| Crystal | System | Method | Remark | Result |
|---|---|---|---|---|
| Ti(CH3NCH2) on a C54 TiSi2(131) surface terminated by both Si and Ti atoms (indexed with a < b < c) | - | rev-vdW-DF2 | - | d(Ti_ads–Si_surf), shortest 2.38 Å; shortest adsorbate-surface Ti-Ti bond length 2.93 Å; d(N_ads–Ti_surf), shortest 2.08 Å; Ti-C bond length of the adsorbed species 2.12 Å; max. C-H bond length (adsorbate) 1.11 Å; Ti-N bond length of the adsorbed species 2.11 Å |
| SiMe3Cl adsorbed on Si(100)-(2×1), with one NH2 and one H on each dimer, and every NH2 on the same side of the row | coverage 0.85 × 10¹⁴ cm⁻², molecular state | r²SCAN+rVV10 | - | N-H(surf)···Cl hydrogen bond length (shortest, H···Cl) 2.53 Å; maximum change in Si–Cl bond length upon adsorption 0.022 Å |
| pristine AlN(10-10) | C atom (bonded to 3 H and Si; C-Si 1.85 Å) of intact adsorbed SiMe2(NMe2)2, coverage 1.08 × 10¹⁴ cm⁻² | HSE06 ΔSCF on r²SCAN+rVV10 geometries | not checked against measurements; at best metastable, as a reacted form is lower | C 1s XPS chemical shift vs. C bonded to 3 H and one Si in gas-phase BDMADMS 0.40 eV |
| zinc blende SiGe | Rh on the Si site, ordered alloy, total magnetic moment 0 μB for q = +1 and 1 μB for q = 0 | HISS | the same atoms are lower as another defect; such values missed their lab check | full width at half maximum of the emission band at 0 K for electron capture at charge +1 0.10 eV; full width at half maximum of the emission band at 0 K for hole capture at charge 0 0.11 eV |